{"formula": "am-InGaZnO4", "case": "Ga atom (bonded to 5 O; 3.95 Å from the defect) at interstitial H (charge -1; as H on metal; nearest metals Zn at 1.6 Å, Ga at 1.7 Å, Zn at 3.0 Å, Zn at 3.2 Å and Ga at 3.3 Å)", "xc": "r2SCAN meta-GGA", "remark": "not checked against measurements; a learned potential made the glass; usually not the lowest form at this charge; without the cell's charged background, about 0.2 eV higher per unit of positive charge; with the core hole its sign may differ", "initial-state Ga 1s core-level shift (CLS) from the mean Ga binding energy in the defect-free film [eV]": 0.23, "change in the atom's initial-state Ga 1s binding energy on introducing the defect [eV]": 0.07}
{"formula": "gas-phase dissociation TaCl4(SMe) → TaCl3(SMe) + Cl", "xc": "r2SCAN-D4//ωB97X-D3(BJ)", "remark": "not checked against measurements", "energy required to break the bond at T = 0 K [eV]": 3.74}
{"formula": "a-In-Ga-O (cation ratio In:Ga = 2:1)", "case": "Ga atom (bonded to 4 O; 3.34 Å from the defect) at an O vacancy (charge 0; the missing O was bonded to 1 In and 2 Ga; nearest metals In at 1.7 Å, Ga at 1.8 Å, Ga at 2.5 Å, Ga at 3.3 Å and In at 3.4 Å)", "xc": "r2SCAN meta-GGA", "remark": "such values missed their lab check; a learned potential made the glass; includes a lasting rearrangement of the glass", "C_Q(⁷¹Ga) [MHz]": 7.7, "ηQ": 0.84}
{"formula": "SnO2 in non-crystalline form", "case": "reaction Sn-O + HF → Sn-F + H-O of one molecule with one Sn-O bond, mean over 3 typical bonds", "xc": "r2SCAN on r2SCAN+rVV10 geometries", "remark": "the same calculation in r2SCAN+rVV10 missed its lab check on reaction energies; a learned potential made the glass; the search is unsure in glasses with a metal; many such bonds gave no path; at some sites the attacked bond doesn't fully break", "energy of reaction from the separated gas molecule and glass, negative when energetically favored [eV]": 0.42}
{"formula": "PH3 adsorbed on Mo/N-terminated β-Mo2N(001)", "xc": "optB88-vdW//rev-vdW-DF2", "remark": "the same calculation in rev-vdW-DF2 missed its lab check", "chemisorption or physisorption energy (negative if bound) [eV]": -1.26}
{"formula": "O-site N dopant in amorphous InGaZnO (In/Ga/Zn = 2/3/1)", "case": "at an O site originally bonded to Ga at 1.94 Å, Ga at 2.06 Å, In at 2.23 Å, In at 2.37 Å", "xc": "HSE06 hybrid DFT", "remark": "a learned potential made the glass; not checked against measurements, and a related check on crystals missed; one site in one model", "(+/-) defect level above the top of the valence band [eV]": 1.73}
{"formula": "gaseous InMe2(nPr)", "case": "name: dimethyl(propyl)indium", "xc": "binary-encounter-Bethe (BEB) theory on Hartree-Fock orbitals with an ωB97M-V threshold", "remark": "not checked against measurements", "total EI cross section (70 eV) [Å²]": 18.5, "total EI cross section (100 eV) [Å²]": 18.0, "total EI cross section (200 eV) [Å²]": 14.4, "total EI cross section (500 eV) [Å²]": 8.53, "total EI cross section (1000 eV) [Å²]": 5.21}
{"formula": "SiBr3CH3(ads) on hex. MoSi2(10-11) (Si-term.)", "xc": "detailed balance with unit sticking on rev-vdW-DF2", "remark": "this method missed its lab check on binding energies", "log10(k_des/s⁻¹) at 200 °C": 11.6, "log10(k_des/s⁻¹) at 300 °C": 12.4, "log10(k_des/s⁻¹) at 400 °C": 13.0}
{"formula": "O-doped GaN (P63mc, 2.78% of N sites substituted, 1.2×10²¹ cm⁻³)", "case": "periodic array of neutral dopants, at the undoped r2SCAN lattice, no spin-orbit coupling", "xc": "HSE06 on r2SCAN geometries", "remark": "not checked against measurements", "ΔE_VBM (doped minus undoped, host cores aligned) [eV]": -0.056, "spectral weight retained by the valence band edge [%]": 96, "VBM weight on O [%]": 0.5, "energy shift of the bottom of the conduction band on doping, with the cores of the host atoms lined up [eV]": -0.295, "band-unfolding weight of the CBM state [%]": 96, "CBM weight on O [%]": 2.6}
{"formula": "free-standing (100) slab of monoclinic (P21/c) ZrO2 with 6 cation layers", "case": "with 1 × (O replaced by 2 F) on each face per 28 Å² cell", "xc": "r2SCAN+rVV10", "remark": "not checked against measurements", "layer-resolved ECoN averaged over both slab faces, cation layer 1 from the surface": 5.6, "layer-resolved ECoN averaged over both slab faces, cation layer 2 from the surface": 6.7, "layer-resolved ECoN averaged over both slab faces, cation layer 3 from the surface": 6.7}
{"formula": "α-cristobalite SiO2(101) with 4.9 single silanols per nm²", "case": "reaction O-H* + B(OEt)3 → O-B(OEt)2* + EtOH (first ligand exchange), 1.63 nm² cell", "xc": "ωB97M-V//r2SCAN+rVV10", "remark": "r2SCAN+rVV10 missed its lab check on barriers; a higher saddle may lie on the way", "Ea (relative to the adsorbed state) [eV]": 1.15, "transition-state energy relative to the separated reactants [eV]": 0.05, "reverse barrier from the adsorbed products [eV]": 1.05, "overall barrier height, largest energy difference between any state and a later, higher one, counting desorption [eV]": 1.15}
{"formula": "pristine (0001) facet of α-phase Al2O3", "case": "Cl atom (bonded to Al of the surface) of reacted SiH3Cl (split into SiH3 (on O) and Cl (on Al)), coverage 0.73 per nm²", "xc": "r2SCAN ΔSCF on r2SCAN+rVV10 geometries", "remark": "not checked against measurements; other products may be lower", "Cl 2p3/2 binding energy shift relative to Cl bonded to Si in gas-phase SiH3Cl [eV]": -3.38, "ΔBE_initial(Cl 2p3/2) vs. Cl bonded to Si in SiH3Cl(g) [eV]": -2.39, "core-hole screening part of the Cl 2p3/2 CLS relative to Cl bonded to Si in an isolated SiH3Cl molecule [eV]": -0.99}